First-principles data

TiAuAg (I4mm, tetragonal) was studied in MACE-MPA-0 (machine-learned potential) (remark: doubtful: the cell is unstable against strain in DFT), where its bulk modulus B0 equals 140 GPa.
Within DFT-r2SCAN, Sc5GeSeS4 (C2/m, monoclinic) ((010) in-plane biaxial strain of +1.2%) is found to have a calculated E_gap of 0.0 eV.